Relaxed structures from a DFT study of interstitial O near the interface of SiO2 on 4H-SiC(1-100)

They can include metastable forms and reference structures, such as a clean host or a free molecule. Learned potentials proposed many of the starting structures, and made any amorphous part.

A periodic cell (C80H4O70Si112, charge -2), relaxed in HSE06:
266
Lattice="12.3112 0 0 0 10.0772 0 -0.1149 0.7693 25.09" pbc="T T T"
Si 4.551 5.261 0.137
C 4.653 7.187 0.148
Si 7.649 5.137 0.179
C 7.787 7.038 0.225
C 1.536 7.178 0.244
H 3.086 10.015 0.193
Si 1.507 5.292 0.337
Si 10.778 5.124 0.362
C 10.775 7.015 0.36
C 6.097 4.527 1.025
Si 6.15 2.613 1.063
Si 3.067 2.761 1.121
C 9.185 4.509 1.135
Si 3.112 7.749 1.127
Si 6.201 7.796 1.074
Si 0.024 2.639 1.188
Si 9.22 2.661 1.236
C 0.019 4.524 1.199
C 3.067 4.661 1.181
Si 0.006 7.747 1.175
Si 9.245 7.728 1.206
C 3.085 9.611 1.214
C 9.25 9.615 1.228
C 12.287 9.625 1.228
C 6.18 9.585 1.262
Si 4.675 0.152 2.001
C 1.571 2.071 2.048
C 4.598 2.066 1.966
Si 7.65 0.137 2.054
Si 1.553 0.175 2.058
Si 10.765 0.161 2.122
C 7.667 2.048 2.053
C 10.784 2.059 2.091
Si 3.083 5.232 2.941
Si 6.138 5.178 2.852
Si 9.208 5.185 2.913
C 0.006 7.085 2.943
C 3.089 7.118 2.921
C 6.179 7.06 2.87
Si 0 5.187 2.957
C 9.242 7.079 2.959
Si 1.552 2.69 3.818
Si 4.612 2.677 3.761
Si 7.68 2.672 3.804
Si 10.774 2.684 3.84
C 1.545 4.581 3.845
C 4.615 4.567 3.798
C 7.674 4.559 3.795
C 10.758 4.572 3.825
Si 1.549 7.73 3.816
Si 4.645 7.735 3.775
Si 7.687 7.716 3.802
Si 10.778 7.713 3.835
C 1.536 9.617 3.837
C 4.612 9.622 3.827
C 7.715 9.603 3.858
C 10.777 9.6 3.875
Si 0.006 0.167 4.726
Si 3.086 0.163 4.701
Si 6.157 0.158 4.69
Si 9.232 0.159 4.731
C 0.006 2.066 4.715
C 3.083 2.061 4.692
C 6.143 2.056 4.679
C 9.23 2.058 4.715
Si 1.536 5.213 5.611
Si 4.618 5.208 5.565
Si 7.684 5.207 5.568
Si 10.762 5.21 5.593
C 1.539 7.107 5.606
C 4.623 7.104 5.572
C 7.697 7.098 5.589
C 10.776 7.1 5.613
Si 6.151 2.687 6.437
Si -0.005 2.695 6.478
Si 3.076 2.691 6.455
Si 9.233 2.691 6.478
C -0.015 4.585 6.497
C 3.082 4.582 6.489
C 6.147 4.575 6.457
C 9.228 4.581 6.479
Si -0.002 7.73 6.497
Si 3.087 7.729 6.473
Si 6.16 7.73 6.459
Si 9.233 7.73 6.481
C 0.001 9.618 6.503
C 3.07 9.618 6.487
C 6.159 9.618 6.478
C 9.245 9.619 6.509
C 4.617 2.066 7.32
C 7.687 2.069 7.344
Si 4.616 10.248 7.343
C 1.529 2.07 7.351
C 10.777 2.078 7.389
Si 1.536 10.251 7.372
Si 7.697 10.252 7.358
Si 10.779 10.256 7.389
Si 6.146 5.216 8.219
C 6.167 7.108 8.234
Si -0.026 5.218 8.274
Si 3.08 5.215 8.269
Si 9.229 5.221 8.253
C -0.013 7.111 8.286
C 3.083 7.109 8.264
C 9.236 7.113 8.261
Si 1.516 2.692 9.115
Si 4.619 2.7 9.067
Si 7.684 2.704 9.106
C 1.515 4.583 9.139
C 7.676 4.592 9.093
Si 1.537 7.738 9.148
Si 4.644 7.727 9.125
Si 7.697 7.744 9.133
C 4.618 9.612 9.113
C 7.703 9.631 9.133
Si 10.776 2.708 9.171
C 4.634 4.589 9.159
C 10.748 4.601 9.204
Si 10.754 7.744 9.175
C 1.527 9.624 9.154
C 10.783 9.633 9.169
C 3.081 2.045 9.908
C 6.131 2.072 9.953
C 9.217 2.081 10.003
Si 3.085 10.225 10.002
Si 6.15 10.265 9.975
Si 9.24 10.275 10.027
C 0.012 2.092 10.09
Si 0.004 10.265 10.076
Si 7.662 5.237 10.841
Si 1.505 5.235 10.902
C 1.538 7.127 10.928
C 4.682 7.114 10.909
C 7.699 7.138 10.914
Si 4.671 5.22 10.969
Si 10.735 5.258 11.01
C 10.729 7.152 10.983
Si 3.063 2.703 11.606
Si 6.087 2.686 11.708
C 3.057 4.592 11.726
C 6.155 9.684 11.737
Si 9.226 2.698 11.77
C 9.132 4.575 11.78
Si 3.132 7.701 11.761
Si -0.015 7.757 11.81
Si 6.19 7.809 11.796
C 3.095 9.573 11.789
C 9.245 9.704 11.813
Si 0.012 2.759 11.897
C 6.225 4.557 11.862
C -0.02 4.651 11.901
Si 9.19 7.827 11.852
C 0.005 9.626 11.874
C 1.635 2.061 12.637
C 4.536 2.099 12.601
C 7.626 2.129 12.615
Si 4.615 10.285 12.641
Si 7.67 10.341 12.634
C 10.756 2.107 12.673
Si 1.588 10.232 12.686
Si 10.785 10.318 12.76
O 8.709 4.94 13.137
O 3.312 6.934 13.213
O 12.237 7.086 13.305
Si 3.01 5.347 13.427
O 6.384 7.493 13.414
O 8.969 7.576 13.475
Si 7.173 4.449 13.555
Si 0.095 5.484 13.602
H 10.693 2.49 13.7
O 2.134 2.54 13.918
O 7.34 2.825 13.859
H 4.661 9.827 14.044
Si 3.771 2.797 14.138
O 7.613 9.733 14.139
O 1.587 5.266 14.162
O 1.743 9.756 14.224
O 4.016 4.421 14.303
Si 7.644 8.105 14.289
O 10.867 9.929 14.335
O 11.421 4.975 14.751
O 6.675 5.075 14.923
O 4.157 2.152 15.538
O 2.763 7.806 15.749
Si 1.748 9.082 15.694
O 7.562 7.851 15.863
Si 11.126 9.55 15.896
O 0.203 8.702 16.011
Si 11.21 4.778 16.364
O 5.088 6.454 16.426
O 9.845 8.783 16.437
Si 6.159 5.207 16.471
O 10.772 3.233 16.59
O 11.286 0.75 16.841
O 10.027 5.744 16.803
Si 3.986 7.551 16.813
O 2.299 10.165 16.774
Si 4.131 2.889 16.991
O 5.379 3.889 17.024
O 0.349 4.951 17.135
Si 8.429 8.451 17.137
O 4.62 9.047 17.087
O 2.8 3.775 17.232
O 7.441 5.313 17.382
Si 11.391 2.143 17.607
Si 3.607 10.165 17.749
O 0.652 2.456 17.834
Si 1.34 3.914 17.916
O 7.685 9.726 17.856
O 4.189 1.584 17.965
Si 8.907 5.715 18.059
O 3.24 7.103 18.18
O 8.62 7.337 18.257
O 10.693 2.182 19.05
O 3.211 9.565 19.202
O 9.377 4.9 19.267
O 1.547 4.298 19.47
Si 3.264 7.972 19.547
Si 7.881 10.075 19.452
O 9.461 9.702 19.616
O 7.631 1.572 19.851
O 4.67 7.629 20.238
O 6.891 9.12 20.348
O 1.947 7.588 20.359
O 11.603 8.162 20.406
Si 10.91 2.156 20.655
Si 10.557 9.366 20.748
Si 0.929 4.312 20.966
O 11.416 10.717 21.009
O 12.085 3.182 21.131
Si 0.533 7.366 21.096
Si 6.023 7.941 21.062
Si 7.895 2.563 21.168
O 0.281 5.777 21.197
O 6.856 6.581 21.253
O 9.497 2.347 21.441
O 7.731 4.173 21.38
O 2.207 4.041 21.993
O 9.593 8.993 21.983
Si 7.814 5.6 22.117
O 6.705 2.042 22.161
O 9.225 6.423 22.319
O 5.507 8.318 22.535
O 0.695 7.974 22.571
Si 9.342 7.862 23.073
O 3.016 9.045 23.163
Si 2.668 4.473 23.49
Si 4.572 9.004 23.633
O 5.111 10.553 23.646
Si 6.389 1.487 23.657
O 4.034 5.383 23.727
O 7.377 5.434 23.706
Si 1.488 8.825 23.662
O 0.857 10.336 23.732
O 7.822 0.754 23.908
O 1.423 5.418 23.936
O 7.989 8.181 23.936
O 10.589 0.824 23.951
H 10.723 5.467 24.044
O 10.637 8.071 24.04
Si 12.058 1.036 24.61
O 6.09 2.767 24.632
O 2.841 3.241 24.571
Si 9.168 1.146 24.666
O -0.047 2.656 24.801
O 9.149 2.776 24.835

A periodic cell (C80H4O69Si112), relaxed in r2SCAN:
265
Lattice="12.3112 0 0 0 10.0772 0 -0.1149 0.7693 25.09" pbc="T T T"
Si 4.56 5.249 0.099
C 4.665 7.187 0.116
Si 7.674 5.12 0.163
C 7.813 7.031 0.196
C 1.56 7.193 0.203
H 3.081 10.034 0.159
Si 10.803 5.125 0.321
Si 1.523 5.304 0.302
C 10.792 7.018 0.316
Si 6.179 2.624 1.021
C 6.112 4.53 1.001
Si 6.209 7.698 1.031
Si 3.072 2.776 1.095
C 9.21 4.518 1.111
Si 0.027 7.759 1.135
Si 3.118 7.754 1.103
Si 0.046 2.659 1.159
Si 9.258 2.675 1.201
C 0.038 4.541 1.172
C 3.083 4.672 1.155
Si 9.273 7.731 1.179
C -0.003 9.638 1.188
C 3.091 9.621 1.177
C 9.282 9.623 1.188
C 6.191 9.511 1.403
C 4.623 2.083 1.932
Si 1.556 0.19 2.039
Si 4.609 0.204 2.002
C 1.588 2.085 2.028
C 7.692 2.063 2.022
Si 7.751 0.183 2.051
Si 10.802 0.176 2.099
C 10.806 2.072 2.065
Si 6.15 5.171 2.835
Si 0.014 5.202 2.937
Si 3.09 5.243 2.921
Si 9.231 5.193 2.897
C 0.018 7.102 2.908
C 3.1 7.132 2.894
C 6.191 7.083 2.855
C 9.257 7.091 2.929
Si 1.562 2.707 3.806
Si 4.628 2.697 3.755
Si 7.698 2.689 3.795
Si 10.793 2.7 3.826
C 1.557 4.596 3.826
C 4.627 4.586 3.779
C 7.688 4.576 3.773
C 10.773 4.586 3.808
Si 1.556 7.742 3.802
Si 4.642 7.736 3.769
Si 7.713 7.716 3.793
Si 10.796 7.724 3.82
C 1.55 9.631 3.813
C 4.639 9.628 3.801
C 7.715 9.607 3.833
C 10.792 9.614 3.849
Si 0.02 0.182 4.72
Si 3.084 0.185 4.694
Si 6.17 0.181 4.691
Si 9.259 0.179 4.722
C 0.02 2.08 4.702
C 3.099 2.078 4.675
C 6.159 2.072 4.663
C 9.244 2.074 4.697
Si 1.543 5.226 5.604
Si 4.625 5.219 5.565
Si 7.695 5.216 5.566
Si 10.774 5.222 5.588
C 1.546 7.12 5.588
C 4.631 7.118 5.556
C 7.706 7.111 5.572
C 10.786 7.113 5.593
Si 6.161 2.702 6.442
C 6.155 4.589 6.448
Si 0.005 2.709 6.478
Si 3.086 2.706 6.457
Si 9.243 2.705 6.479
C -0.006 4.598 6.488
C 3.089 4.596 6.48
C 9.237 4.594 6.469
Si 0.005 7.742 6.494
Si 3.09 7.74 6.469
Si 6.168 7.742 6.457
Si 9.245 7.741 6.477
C 0.009 9.631 6.49
C 3.085 9.63 6.468
C 6.167 9.631 6.464
C 9.248 9.63 6.489
C 1.539 2.083 7.348
C 4.626 2.08 7.316
C 7.696 2.083 7.34
Si 4.623 10.262 7.346
C 10.784 2.091 7.383
Si 1.543 10.266 7.373
Si 7.705 10.267 7.361
Si 10.788 10.27 7.388
Si 6.15 5.228 8.225
C 6.17 7.121 8.226
Si -0.02 5.231 8.278
Si 3.083 5.227 8.275
Si 9.234 5.232 8.258
C -0.009 7.124 8.278
C 3.085 7.122 8.255
C 9.24 7.126 8.253
Si 1.521 2.705 9.125
Si 4.623 2.712 9.077
Si 7.688 2.716 9.116
C 1.518 4.596 9.145
C 7.68 4.603 9.094
Si 4.644 7.738 9.129
Si 7.701 7.756 9.137
C 4.622 9.624 9.111
C 7.706 9.642 9.13
Si 10.78 2.721 9.179
C 4.636 4.601 9.16
C 10.753 4.613 9.204
Si 1.539 7.75 9.153
Si 10.758 7.755 9.179
C 1.532 9.637 9.151
C 10.784 9.645 9.165
C 3.085 2.058 9.917
C 6.135 2.084 9.96
C 9.221 2.092 10.009
Si 3.088 10.237 10.013
Si 6.152 10.277 9.986
Si 9.243 10.285 10.037
C 0.014 2.107 10.097
Si 0.005 10.279 10.082
Si 1.504 5.247 10.922
Si 7.66 5.248 10.852
C 1.537 7.139 10.932
C 4.676 7.125 10.911
C 7.698 7.148 10.916
Si 4.668 5.231 10.985
Si 10.738 5.27 11.021
C 10.731 7.163 10.988
Si 3.063 2.713 11.623
Si 6.085 2.696 11.724
C 3.054 4.602 11.745
C 6.154 9.689 11.745
Si 9.227 2.708 11.784
C 9.134 4.582 11.779
Si 3.129 7.711 11.777
Si -0.015 7.773 11.82
Si 6.184 7.814 11.801
C 3.093 9.583 11.801
C 9.244 9.71 11.823
Si 0.008 2.775 11.918
C 6.224 4.568 11.874
C -0.026 4.666 11.927
Si 9.19 7.833 11.866
C 0 9.639 11.88
C 1.63 2.067 12.645
C 4.537 2.105 12.616
C 7.627 2.131 12.621
Si 7.668 10.345 12.65
C 10.753 2.117 12.689
Si 1.582 10.241 12.7
Si 4.614 10.29 12.659
Si 10.78 10.327 12.777
O 8.715 4.951 13.156
O 3.305 6.941 13.228
O 12.239 7.111 13.322
O 6.37 7.485 13.419
Si 3.002 5.351 13.458
O 8.962 7.578 13.492
Si 7.177 4.457 13.572
Si 0.079 5.508 13.639
H 10.685 2.501 13.717
O 2.132 2.544 13.945
O 7.337 2.832 13.882
H 4.658 9.821 14.06
Si 3.773 2.795 14.16
O 1.573 5.268 14.194
O 7.605 9.733 14.155
O 1.715 9.767 14.24
O 4.013 4.423 14.334
Si 7.625 8.102 14.299
O 10.849 9.938 14.356
O 11.38 5.055 14.806
O 6.698 5.079 14.951
O 4.161 2.126 15.552
O 2.732 7.799 15.734
Si 1.72 9.08 15.705
O 7.516 7.848 15.879
Si 11.094 9.548 15.917
O 0.173 8.702 16.034
Si 11.202 4.781 16.41
O 5.063 6.434 16.411
O 9.804 8.772 16.444
Si 6.131 5.192 16.48
O 10.754 3.232 16.606
Si 3.958 7.532 16.79
O 2.28 10.151 16.799
O 11.225 0.732 16.898
Si 4.127 2.857 17.008
O 5.37 3.868 17.041
O 10.036 5.709 16.991
Si 8.375 8.482 17.136
O 4.607 9.019 17.086
O 2.787 3.735 17.248
O 0.349 4.938 17.159
O 7.402 5.309 17.427
Si 11.353 2.137 17.636
Si 3.6 10.138 17.761
O 0.616 2.435 17.88
Si 1.331 3.886 17.932
O 7.632 9.756 17.877
O 4.19 1.555 17.99
Si 8.818 5.765 18.127
O 3.206 7.064 18.152
O 8.551 7.382 18.285
O 10.627 2.229 19.081
O 3.222 9.52 19.219
O 1.524 4.289 19.486
O 9.173 5.017 19.457
Si 3.231 7.917 19.525
Si 7.832 9.999 19.49
O 9.435 9.711 19.6
O 7.489 1.433 20.095
O 1.905 7.536 20.326
O 4.613 7.522 20.251
O 6.875 8.976 20.33
O 11.556 8.111 20.409
Si 10.889 2.128 20.679
Si 10.534 9.341 20.722
Si 0.906 4.288 20.976
Si 5.985 7.818 21.033
O 11.408 10.682 20.989
Si 0.507 7.335 21.09
O 12.059 3.158 21.164
O 0.246 5.748 21.24
O 6.799 6.445 21.233
Si 7.852 2.407 21.386
O 9.486 2.29 21.515
O 7.604 4.014 21.511
O 9.54 8.975 21.947
O 2.204 4.006 21.981
Si 7.789 5.519 22.107
O 9.192 6.372 22.286
O 0.714 7.993 22.547
O 5.525 8.257 22.514
Si 9.324 7.824 23.021
O 3.065 9.094 23.137
Si 6.516 1.551 23.455
Si 2.677 4.463 23.457
Si 1.524 8.847 23.617
Si 4.621 8.997 23.59
O 4.057 5.368 23.694
O 7.372 5.398 23.709
O 0.911 10.367 23.697
O 5.283 10.523 23.679
O 10.638 0.821 23.905
O 1.444 5.424 23.905
O 7.972 8.161 23.896
O 7.875 10.808 23.865
H 10.742 5.455 24.007
O 10.624 8.066 23.983
Si 12.105 1.058 24.57
Si 9.229 1.153 24.618
O 6.165 2.691 24.612
O 2.862 3.235 24.55
O -0.023 2.68 24.767
O 9.174 2.781 24.795
